DFT results

When S_Al at the Al3Sc(111)//Ti(0001) CSL interface (one solute atom per 0.87 nm², with Ti strained -1.6% and -1.6% to fit a 1:4 surface-cell match at 0° rotation) is calculated with r2SCAN meta-GGA (remark: this method missed its lab check; an idealized interface, with no sites tried inside the Ti; the conductor would break within itself first), the Rice-Wang change in work of separation per solute atom, solute on the Ti fracture surface (negative if embrittling) is -1.65 eV and the change in ideal work of separation per area, solute remaining on the Ti surface is -0.30 J m-2.
When O at the Ru(0001)/TiN(111) coincidence interface with Ti-terminated TiN (interfacial solute density of one atom per 1.01 nm², 16:13 surface cells in coincidence at 13.9°, TiN side strained by 0.3% and 0.3%) is calculated with GGA-PBEsol (remark: the same calculation in r2SCAN missed its lab check; an idealized interface, with no sites tried inside the TiN; the conductor would break within itself first), the Rice-Wang change in work of separation per solute atom, solute on the Ru fracture surface (negative if embrittling) is -0.73 eV.
When ruthenium at the coincidence-lattice interface of rhodium (111) with the (0001) face of β-phase Si3N4 (interfacial solute density of one atom per 1.56 nm², 25:3 surface cells in coincidence at 30°, Si3N4 side strained by 2% and 2%) is calculated with GGA-PBEsol (remark: the same calculation in r2SCAN missed its lab check; an idealized interface, with no sites tried inside the Si3N4), the Rice-Wang change in work of separation per solute atom, solute on the Rh fracture surface (negative if embrittling) is -0.06 eV.
When interstitial O at the coincidence interface of B20 CoSi(001) with Ru(0001) (one solute atom per 0.96 nm², with Ru strained 2.5% and -1.4% to fit a 5:15 surface-cell match at 11.6° rotation) is calculated with RPBE (remark: the same calculation in r2SCAN missed its lab check; an idealized interface, with no sites tried inside the Ru; the interface was relaxed in a higher electronic state; the host has moments that may be an artifact; the conductor would break within itself first), the change in ideal work of separation per segregant atom, Rice-Wang thermodynamic model, segregant on the CoSi fracture surface (negative if embrittling) is -2.18 eV.
We ran r2SCAN meta-GGA on Cl replacing Al at the metastable configuration of the θ-CuAl2 Σ5 (310)[001] symmetric tilt GB (area per solute atom of 0.91 nm²) (remark: not checked against measurements; a lower structure may exist) and found that its Rice-Wang strengthening energy per solute atom (positive = strengthening, negative = embrittling), solute left at its as-cleaved site is -1.14 eV, its W_sep(segregated) − W_sep(clean), as-cleaved solute position is -0.20 J m-2 and its segregation energy at the free surface without solute redistribution after cleavage, zero at a substitutional site in bulk CuAl2 (negative = segregates) is -3.02 eV.
When Ru at the coincidence interface of Mo(001) with TiN(001) (one solute atom per 0.79 nm², matched at 8:9 surface cells, rotated by 45°, TiN strained by -0.7% and -0.7%) is calculated with RPBE (remark: the same calculation in r2SCAN missed its lab check; an idealized interface, with no sites tried inside the TiN), the change in ideal work of separation per segregant atom, Rice-Wang thermodynamic model, segregant on the TiN fracture surface (negative if embrittling) is 4.09 eV.
When interstitial N at the coincidence interface of tetragonal MoSi2(110) with N-terminated wurtzite AlN(000-1) (interfacial solute density of one atom per 0.71 nm², 4:9 surface cells in coincidence at 0.1°, AlN side strained by -2.8% and -3.1%) is calculated with GGA-PBEsol (remark: the same calculation in r2SCAN missed its lab check; an idealized interface, with no sites tried inside the AlN; the conductor would break within itself first; the fracture surfaces are metastable; includes a transfer of charge that parted faces wouldn't have), the change in ideal work of separation per segregant atom, Rice-Wang thermodynamic model, segregant on the AlN fracture surface (negative if embrittling) is -0.14 eV.
We ran GGA-PBEsol on Cl substituting for Si at the Σ5 (210)[001] symmetric tilt grain boundary in fluorite NiSi2 (one solute atom per 1.30 nm²) (remark: not checked against measurements; the cut leaves faces that lie above the crystal's plain ones) and found that its Δ(2γ_int) per solute atom in the Rice-Wang model, solute at its most stable site on either fracture surface (negative = embrittling) is -2.52 eV.
When S substituting for Ni at the metastable form of the coincidence interface of NiAl(110) with N-terminated wurtzite AlN(000-1) (interfacial solute density of one atom per 0.93 nm², 8:11 surface cells in coincidence at 12.4°, AlN side strained by 3.7% and -2.7%) is calculated with RPBE (remark: the same calculation in r2SCAN missed its lab check; an idealized interface, with no sites tried inside the AlN; the clean interface may be only metastable; a lower, rearranged form isn't counted; the conductor would break within itself first; the fracture surfaces are metastable), the change in ideal work of separation per segregant atom, Rice-Wang thermodynamic model, segregant on the NiAl fracture surface (negative if embrittling) is -1.62 eV.
When P at the Cu(111)/TaN(0001) coincidence interface with Ta-terminated WC-type TaN (interfacial solute density of one atom per 0.66 nm², 4:3 surface cells in coincidence at 30°, TaN side strained by -0.6% and -0.6%) is calculated with GGA-PBEsol (remark: the same calculation in r2SCAN missed its lab check; an idealized interface, with no sites tried inside the TaN; the conductor would break within itself first), the change in ideal work of separation per segregant atom, Rice-Wang thermodynamic model, segregant on the TaN fracture surface (negative if embrittling) is -1.56 eV.
We ran GGA-PBEsol on O at the Σ3 (111)[1-10] symmetric tilt grain boundary in fcc Rh (one solute atom per 0.75 nm²) (remark: only its sign in r2SCAN was checked against measurements) and found that its Δ(2γ_int) per solute atom in the Rice-Wang model, solute at its most stable site on either fracture surface (negative = embrittling) is -3.53 eV.
We ran GGA-PBEsol on Co at the coincidence interface of Cu(111) with O-terminated α-quartz SiO2(0001) (one solute atom per 0.66 nm², matched at 4:1 surface cells, rotated by 0°, SiO2 strained by 2.8% and 2.8%) (remark: the same calculation in r2SCAN missed its lab check; an idealized interface, with no sites tried inside the SiO2; the conductor would break within itself first; the bare oxygen-rich face may have a lower form) and found that its Rice-Wang change in work of separation per solute atom, solute on the Cu fracture surface (negative if embrittling) is -0.20 eV.
We ran RPBE on nickel solute at the Σ5 (210)[001] coincidence-site-lattice symmetric tilt boundary in bcc molybdenum (area per solute atom of 0.89 nm²) (remark: only its sign in r2SCAN was checked against measurements) and found that its Δ(2γ_int) per solute atom in the Rice-Wang model, solute at its most stable site on either fracture surface (negative = embrittling) is -0.34 eV.
We ran GGA-PBEsol on Mo at the Σ5 (210)[001] symmetric tilt grain boundary in fcc Cu (one solute atom per 0.86 nm²) (remark: only its sign in r2SCAN was checked against measurements) and found that its Δ(2γ_int) per solute atom in the Rice-Wang model, solute at its most stable site on either fracture surface (negative = embrittling) is -0.06 eV.
When interstitial O at the coincidence interface of Al3Sc(111) with two sheets of graphene (one solute atom per 0.87 nm², matched at 3:16 surface cells, rotated by 30°, graphene strained by 1.8% and 1.8%) is calculated with RPBE+D4 (remark: the same calculation in r2SCAN missed its lab check; an idealized interface, with no sites tried inside the graphene), the Rice-Wang strengthening potency per solute atom for solute remaining on graphene after fracture (negative for an embrittler) is 5.39 eV.
When RuAl(110) / TiN(111) (N-terminated) coincidence interface containing interstitial B (interfacial solute density of one atom per 1.64 nm², 13:21 surface cells in coincidence at 11.3°, TiN side strained by 1.7% and -1.2%) is calculated with GGA-PBEsol (remark: the same calculation in r2SCAN missed its lab check; an idealized interface, with no sites tried inside the TiN), the change in ideal work of separation per segregant atom, Rice-Wang thermodynamic model, segregant on the RuAl fracture surface (negative if embrittling) is 0.14 eV.
We ran GGA-PBEsol on carbon at the coincidence-lattice interface of molybdenum (110) with the (0001) face of β-phase Si3N4 (interfacial solute density of one atom per 1.05 nm², 15:2 surface cells in coincidence at 19.5°, Si3N4 side strained by 3.6% and 1.5%) (remark: the same calculation in r2SCAN missed its lab check; an idealized interface, with no sites tried inside the Si3N4; the fracture surfaces are metastable; includes a transfer of charge that parted faces wouldn't have) and found that its change in ideal work of separation per segregant atom, Rice-Wang thermodynamic model, segregant on the Si3N4 fracture surface (negative if embrittling) is 2.36 eV.
We ran RPBE on P substituting for Si at the coincidence interface of Si-terminated CoSi2(111) with Ru(0001) (one solute atom per 0.86 nm², matched at 7:13 surface cells, rotated by 5.2°, Ru strained by 2% and 2%) (remark: the same calculation in r2SCAN missed its lab check; an idealized interface, with no sites tried inside the Ru; the conductor would break within itself first) and found that its Rice-Wang change in work of separation per solute atom, solute on the Ru fracture surface (negative if embrittling) is -0.67 eV.
When Si substituting for Al at the RuAl(110)/Ta-terminated WC-type TaN(0001) coincidence interface (interfacial solute density of one atom per 1.51 nm², 6:10 surface cells in coincidence at 24.7°, TaN side strained by 1.6% and -0.5%) is calculated with GGA-PBEsol (remark: the same calculation in r2SCAN missed its lab check; an idealized interface, with no sites tried inside the TaN; the conductor would break within itself first), the change in ideal work of separation per segregant atom, Rice-Wang thermodynamic model, segregant on the TaN fracture surface (negative if embrittling) is 3.61 eV.
When Cl substituting for Ni at the Σ9 (221)[1-10] symmetric tilt grain boundary in CsCl-type NiAl (one solute atom per 0.74 nm²) is calculated with RPBE (remark: not checked against measurements; the fracture surfaces are metastable; a lower, rearranged form isn't counted; the cut leaves faces that lie above the crystal's plain ones), the Rice-Wang strengthening energy per solute atom (positive = strengthening, negative = embrittling), solute left at its as-cleaved site is -4.24 eV.
We ran GGA-PBEsol on solute C at the coherent Rh(111)/Ru(0001) heterointerface (one solute atom per 0.75 nm², with Ru strained -0.6% and -0.6% to fit a 1:1 surface-cell match at 0° rotation) (remark: the same calculation in r2SCAN missed its lab check; an idealized interface, with no sites tried inside the Ru; the conductor would break within itself first) and found that its Rice-Wang change in work of separation per solute atom, solute on the Ru fracture surface (negative if embrittling) is -0.78 eV.
We ran r2SCAN meta-GGA on IrAl (CsCl prototype), Σ3 (111)[1-10] symmetric tilt GB, N interstitial (area per solute atom of 0.62 nm²) (remark: not checked against measurements; the fracture surfaces are metastable) and found that its Δ(2γ_int) per solute atom in the Rice-Wang model, solute at its most stable site on either fracture surface (negative = embrittling) is -0.39 eV, its ΔW_sep (solute at its lowest-energy fracture-surface site) is -0.10 J m-2 and its surface segregation energy from an interstitial site in bulk IrAl, solute at its most stable site on either fracture surface (negative if bound) is -2.91 eV.
We ran GGA-PBEsol on Mo at the (11-21)[1-100] symmetric tilt grain boundary in hcp Ru (one solute atom per 0.84 nm²) (remark: only its sign in r2SCAN was checked against measurements) and found that its Δ(2γ_int) per solute atom in the Rice-Wang model, solute at its most stable site on either fracture surface (negative = embrittling) is -0.14 eV.
We ran r2SCAN meta-GGA on Cl substituting for Ti at the metastable form of the coincidence interface of C54 TiSi2(001) with N-terminated TiN(111) (a single solute atom per 1.38 nm², 7:19 in-plane cell ratio, misoriented by 4.2°, TiN strained -3.1%/-3.6%, shortest axis taken as a and longest as c) (remark: this method missed its lab check; an idealized interface, with no sites tried inside the TiN; the clean interface may be only metastable; the fracture surfaces are metastable; the host has moments that may be an artifact; the conductor would break within itself first) and found that its change in ideal work of separation per segregant atom, Rice-Wang thermodynamic model, segregant on the TiSi2 fracture surface (negative if embrittling) is -5.53 eV and its W_sep(segregated) − W_sep(clean) per unit area, solute on the TiSi2 fracture surface is -0.64 J m-2.